First-principles data

AuBa2P (space group R-3m, #166) by LDA → calculated bandgap 0.59 eV
Cd4SSe2Te (space group Cm, #8) by SevenNet-0 (machine-learned potential) → G_Hill 11.99 GPa, VRH Young's modulus 32.81 GPa, highest Γ-point phonon frequency of the simulation cell 228.5 cm^-1, Poisson's ratio (Hill) 0.368, vL (polycrystal) 3.312 km s⁻¹, transverse elastic wave velocity in the polycrystal 1.513 km s⁻¹
ordered Ba2Sb0.5P0.5 (space group P4/mmm, #123) by r2SCAN+SOC → mean density of states in a window of roughly ±0.2 eV centred on EF 0.551 states/eV per atom
HfN2V (space group P-6, #174) by PBEsol (remark: without LO-TO splitting) → top zone-centre optical mode 655 cm^-1
As2STe2 (space group R-3m, #166) by PET-OMat-S+D3(BJ) (machine-learned potential) → volume 24.8 Å3/atom
Cu4GeSe6Si (space group Cm, #8) by PET-OMat-S (machine-learned potential) → compression modulus 62 GPa
BaLu3 (space group P4/mmm) by HSE06 → calculated bandgap 0.00 eV
AuInS2 (space group I-42d) by HSE06 → calculated minimum direct band gap 0.382 eV, orientationally averaged effective hole mass (harmonic average) 0.169 m_0